According to r2SCAN+U, Sr2LaCoMnO7 (space group Cm, No. 8) has a volume per atom of 12.3 Å³ per atom.